compound; space group; case; functional; remark; result
Ga-substituted InP (F-43m, In-site dopant fraction 6.25%, dopant concentration 1.2×10²¹ cm⁻³); -; periodic impurity array (q = 0), undoped r2SCAN+rVV10 latt. params., w/o SOC; HSE06 on r2SCAN geometries; not checked against measurements; "number of free carriers per dopant in the host's bands 0.00; computed band gap of the undoped host 1.393 eV; computed gap between the doped cell's filled and empty bands (at the sampled k-points) 1.356 eV"
cubic indium monophosphide; F-43m, no. 216; Sn_In–V_P center, charge +1, spin 1/2, about Cs symmetry, nucleus: In with 3 P at 2.55 to 2.58 Å, with the most spin, mean of 2 alike; r2SCAN on HSE06 geometries; "this charge is never the stable one; the isotropic part lacks core polarization; in a test radical the isotropic part was over 25% off the all-electron value"; "isotropic ¹¹⁵In hyperfine coupling a 841 MHz; axial ¹¹⁵In hyperfine coupling b (A∥ = a + 2b) 49.8 MHz"
hydroxylated α-Al2O3(0001), with 15.3 bridging OH per nm²; -; reaction O-H* + TiF4 → O-TiF3* + HF (first ligand exchange), computational cell spanning 1.37 nm^2; r2SCAN+rVV10; -; "highest occupied level of the slab (after the step, with any gaseous product gone, relative to vacuum) -6.78 eV; lowest unoccupied level of the slab (after the step, with any gaseous product gone, relative to vacuum) -2.78 eV; change in the cell's outward dipole (after the step, with any gaseous product gone, from the surface before the step) -0.92 e Å"
(0001) face of bare cobalt; -; ordered monolayer of the alkyne C20H38 (R-C≡CH → RCC* + ½ H2, R = octadecyl), areal density 5.44 nm⁻², 2-molecule supercell; optB88-vdW on rev-vdW-DF2 geometries; "not checked against measurements; noisy by about 0.05 eV"; work function of the uncoated surface 5.24 eV
Ni2Al3; P-3m1, no. 164; Re diffusing by the vacancy mechanism, substitutional on the Al site, paired with an Al vacancy, chemical potentials limited by the elemental phases or spontaneous vacancy formation, competing compounds neglected; r2SCAN meta-GGA; "this method missed its lab check; diffusion in real samples may be far faster"; "activation energy of diffusion with equilibrium vacancies (Ni-rich) 3.26 eV; activation energy of diffusion with equilibrium vacancies (Al-rich) 4.33 eV"
amorphous silicon oxycarbide with 9% C and no H (modelled as Si42C10O64); -; reaction Si-O + H2S → Si-SH + H-O of one molecule with one Si-O bond, at one 1.67 Å bond picked for a low transition state and for a low product, with the attacked Si bonded to 4 O, and the leaving O to 2 Si at an angle of 133° to the bond; rev-vdW-DF2 on r2SCAN+rVV10 geometries; "barely checked against measurements; the glass is a bond-switching model; probably about 0.2 eV too low, to judge by coupled cluster on molecules"; "transition-state energy (relative to the free gas and the empty glass) 0.54 eV; activation barrier (from the molecule's lowest state beside the bond) 1.00 eV"
gaseous ZnCl(NiPr2); -; name: chloro(diisopropylamido)zinc; G0W0@ωB97X-D3(BJ)//ωB97X-D3(BJ); not checked against measurements; "binding energy of occupied level 2 (counted from the highest, with levels of like energy grouped) 11.0 eV; binding energy of occupied level 3 (counted from the highest, with levels of like energy grouped) 11.3 eV; binding energy of occupied level 4 (counted from the highest, with levels of like energy grouped) 12.0 eV; binding energy of occupied level 5 (counted from the highest, with levels of like energy grouped) 12.2 eV; binding energy of occupied level 6 (counted from the highest, with levels of like energy grouped) 12.7 eV; binding energy of occupied level 7 (counted from the highest, with levels of like energy grouped) 12.8 eV"
HfO2(001) (monoclinic, clean surface); -; "surface Hf atom (bonded to 5 O and H; 0.9 Å below the adsorbate-free surface's top heavy atom) beside intact adsorbed GeH4, θ = 0.95 nm⁻²"; r2SCAN ΔSCF on r2SCAN+rVV10 geometries; "its lab check passed, but had no case like this; the surface is metastable, as it has a lower form; its calibration, in a metal, may not carry over; at best metastable, as a reacted form is lower; less sure for a transition metal in a compound"; core-level Hf 4f7/2 binding energy (from the vacuum level of the adsorbate-free surface, calibrated to one measured line) 22.12 eV
HCOOH adsorbed on Ir(211) precovered with 1.6 hfac per nm²; -; 1.82 nm² cell, hfac: hexafluoroacetylacetonate; RPBE//rev-vdW-DF2; the same calculation in rev-vdW-DF2 missed its lab check on clean surfaces; adsorption energy (negative if bound) -0.65 eV
tantalum(III) nitride; Fm-3m, no. 225; freestanding [110]-oriented nanowire, 0.42 nm in diameter,, wire stoichiometry Ta2N2, 4 atoms in the 1D unit cell; RPBE on rescaled r2SCAN geometries; this method missed its lab check on elements' work functions; work function 3.99 eV
amorphous Ga-Zn oxide (Ga:Zn = 5:1); -; "O atom (bonded to 2 Ga and 1 Zn; 3.60 Å from the defect) at an O vacancy (charge +2; the missing O was bonded to 3 Ga; nearest metals Ga at 1.9 Å, Ga at 2.8 Å, Ga at 2.9 Å, Ga at 3.1 Å and Ga at 3.6 Å)"; r2SCAN meta-GGA; "not checked against measurements; a learned potential made the glass; includes a lasting rearrangement of the glass; without the cell's charged background, about 0.2 eV higher per unit of positive charge; with the core hole its sign may differ"; "initial-state O 1s binding-energy shift (relative to its element's mean in the defect-free film) -0.24 eV; initial-state O 1s binding-energy shift (relative to the same atom without the defect) -0.05 eV"
α-cristobalite SiO2(101) with a single-silanol density of 4.9 nm⁻²; -; band of the antisymmetric C-H stretch of CH3 bonded to Ga (4 modes per cell) at the reacting site after the step Hf-O-H* + GaMe3 → Hf-O-GaMe2* + CH4 (earlier: HfCl4 binds at O-H and loses Cl as HCl, then H2O replaces the grafted group's Cl with OH, releasing HCl (three times)), slab model with a cell area of 1.6 nm²; GGA-PBEsol; the product may have lower forms; mean length of the stretching bonds 1.102 Å
MgO; Fm-3m; Li on Mg's site next to Li on Mg's site, in its lowest form at each charge; HSEsol; "the supercell may bias an open shell's anisotropy; not checked against measurements"; "slope of the formation energy with tensile biaxial strain in the (001) plane (charge -1, Fermi level at the valence band top, minimum over orientations) -5 meV/%; slope of the formation energy with tensile biaxial strain in the (001) plane (charge -1, Fermi level at the valence band top, maximum over orientations) -4 meV/%; slope of the formation energy with tensile strain under uniaxial stress along [110] (charge -1, Fermi level at the valence band top, minimum over orientations) -36 meV/%; slope of the formation energy with tensile strain under uniaxial stress along [110] (charge -1, Fermi level at the valence band top, maximum over orientations) 32 meV/%"
Si_Zr substitutional defect in amorphous ZrB2; -; site average; r2SCAN meta-GGA; "not checked against measurements; a learned potential made the glass; some hops differ from the host atom's; sites were chosen for an easy hop of the host's atom"; binding energy to a neighbouring Zr vacancy (positive if they attract) 0.23 eV
CoF2(110); -; reaction CoCl2* → Co vacancy + CoCl2(g) at a top Co atom (originally bonded to 5 F), in-plane supercell area: 1.25 nm2; RPBE//r2SCAN+rVV10; "not checked against measurements; a structure isn't fully relaxed; its electronic state is in doubt"; desorption energy of the etch product 1.27 eV
m-HfO2(001) between two Ti3AlC(001) contacts; -; "O atom (bonded to 2 Hf at 2.01 to 2.02 Å and 1 Ti at 2.13 Å; 2.9 Å from the defect's centre; 2.1 Å into the monoclinic HfO2(001) from the electrode's outer plane) at interstitial C (0.5 Å outside the electrode's outer plane) in a stack"; r2SCAN ΔSCF; "atoms' shifts narrowly missed their lab check; one small model of the interface; the stack's own moments are left out; the shift's zero is unsure by a few tenths of an eV"; core-level O 1s binding-energy shift (relative to the mean line 3 to 5.5 Å from the metal in the monoclinic HfO2(001) without the defect) -0.96 eV
a-In–Ga–Zn–O with cation ratio In:Ga:Zn = 3:2:1; -; "O atom (bonded to 2 In and 1 Ga; 2.62 Å from the defect) at interstitial H (charge -1; as a hydroxyl; nearest metals Ga at 2.3 Å, In at 2.5 Å, Ga at 2.5 Å, In at 2.6 Å and In at 2.9 Å)"; r2SCAN meta-GGA; "not checked against measurements; a learned potential made the glass; metals trap two of the electrons, and in HSE06 such forms are almost never as stable as charge +1; includes a lasting rearrangement of the glass; without the cell's charged background, about 0.2 eV higher per unit of positive charge; with the core hole its sign may differ"; "initial-state O 1s binding-energy shift (relative to its element's mean in the defect-free film) -0.11 eV; initial-state O 1s binding-energy shift (relative to the same atom without the defect) -0.09 eV"
wurtzite zinc monoxide; -; Y_Zn defect, charge state +1; HSE06 (partly with r2SCAN force constants) + T-matrix; "not checked against measurements; the defect's scattering is probably a little low; a charged defect's resonance can depend on the cell's size"; lowest resonant phonon-scattering frequency (sharp or broad, from the scattering phase shifts) 1.9 THz
β-Si3N4(0001) with 6.0 NH2/nm² and 6.0 NH/nm²; -; band of the scissor of NH2 bonded to Si (4 modes per cell) at the reacting site before the step N-H* + SiMe3(NMe2) → N-SiMe2(NMe2)* + CH4, slab model with a cell area of 1.5 nm²; GGA-PBEsol; "not checked against measurements; rough, from few k-points"; infrared intensity (per cell, summed over both in-plane directions) 38 km/mol
m-zirconium(IV) oxide; -; Sc_Zr defect, spin-polarized, total moment 1 μB at charge state 0 and 0 μB at charge state -1; HISS; "the same atoms are lower as another defect; the host itself traps this carrier about as well; this method missed its lab check"; "transition level above valence band (0/-1) 1.17 eV; transition level below conduction band (0/-1) 4.97 eV"
B3 aluminium antimonide; -; Fe_Al defect, charge state 0, 5 unpaired spins; r2SCAN meta-GGA; -; "distance from Fe to Sb (the 4 nearest Sb) 2.64 Å; stretching force constant between Fe and Sb (the 4 nearest Sb) 4.5 eV/Å²"
reaction Rh(acac)3* → Rh(acac)2* + acac* on Rh(211) precovered with 1.1 acac per nm²; -; 1.78 nm² cell, acac: acetylacetonate; harmonic transition-state theory on optB88-vdW//rev-vdW-DF2; "the same calculation in rev-vdW-DF2 missed its lab check on clean surfaces' barriers; any barrier to entering the layer is left out; DFT didn't follow the whole path; may be too fast, as any rise to the separated fragments isn't counted"; log10 of the reaction probability per collision from the gas (300 °C, if the layer doesn't block it) 0.0
h-boron nitride; -; Mg_B defect, in the +1 charge state with spin 1, roughly C_3v point symmetry, at the measured lattice; HSE06 hybrid DFT; "such values missed their lab check; not corrected for spin contamination"; "zero-field splitting D (spin-spin part only) 2031 MHz; size of the zero-field splitting E (spin-spin part only) 0.00 MHz"
gas-phase dissociative electron attachment e⁻ + Cu(nacnac)(CNMe) → Cu(nacnac) + CNMe⁻ (as loosely held pieces); -; CNMe: methyl isocyanide, nacnac: N,N'-dimethyl-2,4-pentanediiminato; ωB97M-V//ωB97X-D3(BJ); not checked against measurements; thermochemical threshold energy at 0 K 1.59 eV
amorphous Ga-Zn oxide (Ga:Zn = 2:1); -; "12 O atoms (those within 4 Å of the defect) at interstitial H (charge -1; as H on metal; nearest metals Ga at 1.6 Å, Zn at 2.5 Å, Zn at 3.0 Å, Zn at 3.1 Å and Zn at 3.2 Å)"; r2SCAN meta-GGA; "not checked against measurements; a learned potential made the glass; usually not the lowest form at this charge; without the cell's charged background, about 0.2 eV higher per unit of positive charge"; mean initial-state O 1s binding-energy shift (relative to the same atoms without the defect) -0.12 eV
InGaZnO4; P2/m; N on O's site next to N on O's site, Ga and Zn ordered in rows, charge +2, spin 1, on the O site with 2 Ga and 2 Zn at a mean 1.99 Å and the O site with 3 In and 1 Zn at a mean 2.12 Å, about C1 symmetry, nucleus: N with 1 N at 1.29 Å, 1 Zn at 2.01 Å and 1 In at 2.22 Å, part of the defect and with the most spin; HSE06 hybrid DFT; the ground state is unsure; "isotropic ¹⁴N hyperfine coupling a 17.4 MHz; axial ¹⁴N hyperfine coupling b (A∥ = a + 2b) -13.3 MHz; quadrupole coupling eQVzz/h of ¹⁴N 0.81 MHz; field-gradient asymmetry η 0.46; net spin on the atom (in its Voronoi cell) 0.966 electrons; net s spin on the atom (in its PAW sphere) 0.024 electrons"
wurtzite AlN; P63mc; Ti on Al's site next to interstitial H, net spin 1 μB at charge +1 and 0 μB at charge 0, in a metastable form at charge +1; r2SCAN meta-GGA; "one charge is never the lowest (negative U); such values missed their lab check"; "relaxation energy (charge +1, from the geometry of charge 0) 0.81 eV; Huang Rhys factor (charge +1, from the geometry of charge 0) 12; effective phonon energy (charge +1, along the +1/0 configuration coordinate) 60 meV; relaxation energy (charge 0, from the geometry of charge +1) 1.11 eV; Huang Rhys factor (charge 0, from the geometry of charge +1) 14; effective phonon energy (charge 0, along the +1/0 configuration coordinate) 73 meV"
amorphous oxide of In and Zn in the atomic ratio 2:1; -; "O atom (bonded to 2 In and 2 Zn; 3.53 Å from the defect) at interstitial H (charge +1; as a hydroxyl; nearest metals Zn at 2.4 Å, Zn at 2.6 Å, In at 2.7 Å, In at 2.9 Å and In at 2.9 Å)"; r2SCAN meta-GGA; "not checked against measurements; a learned potential made the glass; without the cell's charged background, about 0.2 eV higher per unit of positive charge; with the core hole its sign may differ"; "initial-state O 1s binding-energy shift (relative to its element's mean in the defect-free film) 0.50 eV; initial-state O 1s binding-energy shift (relative to the same atom without the defect) 0.14 eV"
elemental ruthenium; P6_3/mmc, no. 194; (0001) cleavage through a layer of substitutional Co on Ru sites, Co coverage 3.95 atoms nm⁻² or 1 per 4 primitive 1×1 cells, no net cell charge, cleavage through a 2.13 Å interlayer gap; r2SCAN meta-GGA; -; traction (at a rigid opening of 2.2 Å) 7.14 GPa
Si(100)-p(2×2) + 1.7 S/nm², adsorbed on the bare buckled-dimer surface; -; removal of one surface atom as SiS(g), in-plane supercell area: 1.18 nm2; rev-vdW-DF2//r2SCAN+rVV10; "not checked against measurements; an upper bound"; removal energy (at the easiest site found, with any ligands taken from the surface) 4.06 eV
wurtzite beryllium monoxide; P6_3mc, no. 186; Au_i defect; DD-RSH-CAM; "a lower state may be missing; the carriers may be the host's own; a further charge may be stable; a charge may not be stable; this method missed its lab check"; highest stable charge 4 e
rutile tin(IV) oxide; -; Al_Sn–Al_Sn center, net charge 0, spin quantum number 1, approx. C1 local symmetry; HSE06 hybrid DFT; -; "net spin on all the Al atoms -0.02 electrons; net spin on all the O atoms 2.04 electrons; net spin on all the Sn atoms -0.03 electrons"